At the scalar-relativistic CCSD(T) level, an isolated pair of neutral Mg and Se atoms (lowest electronic state found, relative to the separate atoms) (remark: not checked against measurements) shows an interaction energy (0.5 Å apart) of 831.5 eV, an interaction energy (0.6 Å apart) of 486.3 eV, an interaction energy (0.7 Å apart) of 282.8 eV, an interaction energy (0.8 Å apart) of 168.3 eV, an interaction energy (0.9 Å apart) of 104.6 eV and an interaction energy (1 Å apart) of 67.92 eV. At the scalar-relativistic ωB97M-V level, an isolated pair of neutral F and Cd atoms (lowest electronic state found, relative to the separate atoms) (remark: not checked against measurements) shows an interaction energy (1.8 Å apart) of -2.234 eV. According to scalar-relativistic PBE0, an isolated system of one neutral oxygen atom and one neutral magnesium atom (lowest electronic state found, relative to the separated-atom limit) (remark: not checked against measurements) has an interaction energy (0.7 Å apart) of 88.14 eV, an interaction energy (0.8 Å apart) of 57.21 eV, an interaction energy (0.9 Å apart) of 38.44 eV, an interaction energy (1 Å apart) of 24.65 eV, an interaction energy (1.1 Å apart) of 14.19 eV and an interaction energy (1.2 Å apart) of 7.253 eV. According to scalar-relativistic Hartree-Fock, an isolated pair of neutral Cr and Rb atoms (lowest electronic state found, relative to the separate atoms) (remark: not checked against measurements) has an interaction energy (2 Å apart) of 4.371 eV, an interaction energy (2.2 Å apart) of 2.635 eV, an interaction energy (2.4 Å apart) of 1.661 eV, an interaction energy (2.6 Å apart) of 1.057 eV and an interaction energy (2.8 Å apart) of 0.657 eV. At the scalar-relativistic LDA level, an isolated system of one neutral beryllium atom and one neutral selenium atom (lowest electronic state found, relative to the separated-atom limit) (remark: not checked against measurements) shows an interaction energy (1.4 Å apart) of 0.666 eV, an interaction energy (1.5 Å apart) of -1.563 eV and an interaction energy (1.6 Å apart) of -2.897 eV. At the scalar-relativistic PBE0 level, an isolated system of one neutral yttrium atom and one neutral rhodium atom (lowest electronic state found, relative to the separated-atom limit) (remark: not checked against measurements) shows an interaction energy (0.3 Å apart) of 10477.1 eV, an interaction energy (0.35 Å apart) of 7119.8 eV, an interaction energy (0.4 Å apart) of 5053.4 eV, an interaction energy (0.45 Å apart) of 3545.5 eV, an interaction energy (0.5 Å apart) of 2553.0 eV and an interaction energy (0.6 Å apart) of 1436.9 eV. At the scalar-relativistic LDA level, an isolated pair of neutral K and Sr atoms (lowest electronic state found, relative to the separate atoms) (remark: not checked against measurements) shows an interaction energy (0.6 Å apart) of 763.4 eV, an interaction energy (0.7 Å apart) of 481.0 eV, an interaction energy (0.8 Å apart) of 315.0 eV, an interaction energy (0.9 Å apart) of 208.5 eV, an interaction energy (1 Å apart) of 139.6 eV and an interaction energy (1.1 Å apart) of 96.23 eV. According to scalar-relativistic MP2, an isolated pair of neutral O and Pd atoms (lowest electronic state found, relative to the separate atoms) (remark: not checked against measurements) has an interaction energy (0.3 Å apart) of 2834.2 eV, an interaction energy (0.35 Å apart) of 1932.8 eV, an interaction energy (0.4 Å apart) of 1373.9 eV, an interaction energy (0.45 Å apart) of 1005.2 eV, an interaction energy (0.5 Å apart) of 740.8 eV and an interaction energy (0.6 Å apart) of 399.0 eV. At the scalar-relativistic CCSD(T) level, an isolated system of one neutral lithium atom and one neutral nickel atom (lowest electronic state found, relative to the separated-atom limit) (remark: not checked against measurements) shows an interaction energy (0.07 Å apart) of 10358.6 eV, an interaction energy (0.1 Å apart) of 6077.9 eV, an interaction energy (0.125 Å apart) of 4253.8 eV, an interaction energy (0.15 Å apart) of 3117.3 eV, an interaction energy (0.2 Å apart) of 1802.8 eV and an interaction energy (0.25 Å apart) of 1106.7 eV. At the scalar-relativistic PBE0 level, an isolated system of one neutral neon atom and one neutral germanium atom (lowest electronic state found, relative to the separated-atom limit) (remark: not checked against measurements) shows an interaction energy (0.15 Å apart) of 10676.2 eV, an interaction energy (0.2 Å apart) of 6133.2 eV, an interaction energy (0.25 Å apart) of 3929.1 eV, an interaction energy (0.3 Å apart) of 2584.0 eV, an interaction energy (0.35 Å apart) of 1747.1 eV and an interaction energy (0.4 Å apart) of 1219.3 eV. According to scalar-relativistic CCSD(T), an isolated system of one neutral lithium atom and one neutral aluminum atom (lowest electronic state found, relative to the separated-atom limit) (remark: not checked against measurements) has an interaction energy (0.05 Å apart) of 8102.9 eV, an interaction energy (0.07 Å apart) of 5202.8 eV, an interaction energy (0.1 Å apart) of 3126.0 eV, an interaction energy (0.125 Å apart) of 2205.8 eV, an interaction energy (0.15 Å apart) of 1626.0 eV and an interaction energy (0.2 Å apart) of 971.9 eV. According to scalar-relativistic CCSD(T), an isolated pair of neutral F and Ru atoms (lowest electronic state found, relative to the separate atoms) (remark: not checked against measurements; less sure, as one determinant describes the pair poorly) has an interaction energy (1.6 Å apart) of -2.615 eV. According to scalar-relativistic LDA, an isolated system of one neutral yttrium atom and one neutral tellurium atom (lowest electronic state found, relative to the separated-atom limit) (remark: not checked against measurements) has an interaction energy (2.4 Å apart) of -4.719 eV. At the scalar-relativistic MP2 level, an isolated pair of neutral K and Pb atoms (lowest electronic state found, relative to the separate atoms) (remark: not checked against measurements; lacks spin-orbit coupling, which matters here) shows an interaction energy (1.6 Å apart) of 21.38 eV, an interaction energy (1.8 Å apart) of 10.76 eV, an interaction energy (2 Å apart) of 5.446 eV, an interaction energy (2.2 Å apart) of 2.424 eV, an interaction energy (2.4 Å apart) of 0.623 eV and an interaction energy (2.6 Å apart) of -0.398 eV. At the scalar-relativistic CCSD(T) level, an isolated system of one neutral aluminum atom and one neutral titanium atom (lowest electronic state found, relative to the separated-atom limit) (remark: not checked against measurements) shows an interaction energy (2 Å apart) of 0.796 eV and an interaction energy (2.2 Å apart) of -0.261 eV. At the scalar-relativistic LDA level, an isolated system of one neutral selenium atom and one neutral antimony atom (lowest electronic state found, relative to the separated-atom limit) (remark: not checked against measurements) shows an interaction energy (1.3 Å apart) of 52.99 eV, an interaction energy (1.4 Å apart) of 33.91 eV, an interaction energy (1.5 Å apart) of 20.84 eV, an interaction energy (1.6 Å apart) of 11.87 eV, an interaction energy (1.8 Å apart) of 1.639 eV and an interaction energy (2 Å apart) of -2.745 eV. According to scalar-relativistic r2SCAN, an isolated pair of neutral P and Ag atoms (lowest electronic state found, relative to the separate atoms) (remark: not checked against measurements) has an interaction energy (0.25 Å apart) of 7618.8 eV, an interaction energy (0.3 Å apart) of 5053.8 eV, an interaction energy (0.35 Å apart) of 3516.5 eV, an interaction energy (0.4 Å apart) of 2467.9 eV, an interaction energy (0.45 Å apart) of 1767.1 eV and an interaction energy (0.5 Å apart) of 1298.5 eV. At the scalar-relativistic LDA level, an isolated system of one neutral zirconium atom and one neutral niobium atom (lowest electronic state found, relative to the separated-atom limit) (remark: not checked against measurements) shows an interaction energy (1.3 Å apart) of 39.75 eV, an interaction energy (1.4 Å apart) of 21.61 eV, an interaction energy (1.5 Å apart) of 10.14 eV, an interaction energy (1.6 Å apart) of 3.064 eV, an interaction energy (1.8 Å apart) of -3.667 eV and an interaction energy (2 Å apart) of -5.596 eV. According to scalar-relativistic CCSD(T), an isolated system of one neutral phosphorus atom and one neutral zinc atom (lowest electronic state found, relative to the separated-atom limit) (remark: not checked against measurements) has an interaction energy (1.8 Å apart) of 1.634 eV, an interaction energy (2 Å apart) of 0.429 eV and an interaction energy (2.2 Å apart) of 0.079 eV. At the scalar-relativistic LDA level, an isolated system of one neutral indium atom and one neutral xenon atom (lowest electronic state found, relative to the separated-atom limit) (remark: not checked against measurements) shows an interaction energy (0.8 Å apart) of 747.7 eV, an interaction energy (0.9 Å apart) of 476.3 eV, an interaction energy (1 Å apart) of 303.5 eV, an interaction energy (1.1 Å apart) of 196.2 eV, an interaction energy (1.2 Å apart) of 129.7 eV and an interaction energy (1.3 Å apart) of 87.74 eV. At the scalar-relativistic PBE0 level, an isolated system of one neutral scandium atom and one neutral nickel atom (lowest electronic state found, relative to the separated-atom limit) (remark: not checked against measurements) shows an interaction energy (1.1 Å apart) of 35.07 eV, an interaction energy (1.2 Å apart) of 19.81 eV, an interaction energy (1.3 Å apart) of 10.65 eV, an interaction energy (1.4 Å apart) of 5.194 eV, an interaction energy (1.5 Å apart) of 2.043 eV and an interaction energy (1.6 Å apart) of 0.248 eV. At the scalar-relativistic PBE0 level, an isolated system of one neutral zirconium atom and one neutral osmium atom (lowest electronic state found, relative to the separated-atom limit) (remark: not checked against measurements) shows an interaction energy (0.35 Å apart) of 10218.7 eV, an interaction energy (0.4 Å apart) of 7019.4 eV, an interaction energy (0.45 Å apart) of 4920.3 eV, an interaction energy (0.5 Å apart) of 3472.2 eV, an interaction energy (0.6 Å apart) of 1843.7 eV and an interaction energy (0.7 Å apart) of 1056.8 eV. According to scalar-relativistic Hartree-Fock, an isolated system of one neutral copper atom and one neutral rhenium atom (lowest electronic state found, relative to the separated-atom limit) (remark: not checked against measurements) has an interaction energy (0.35 Å apart) of 7673.0 eV, an interaction energy (0.4 Å apart) of 5172.2 eV, an interaction energy (0.45 Å apart) of 3614.9 eV, an interaction energy (0.5 Å apart) of 2595.1 eV, an interaction energy (0.6 Å apart) of 1382.8 eV and an interaction energy (0.7 Å apart) of 746.8 eV. At the scalar-relativistic CCSD(T) level, an isolated system of one neutral copper atom and one neutral cadmium atom (lowest electronic state found, relative to the separated-atom limit) (remark: not checked against measurements) shows an interaction energy (2.4 Å apart) of -0.410 eV.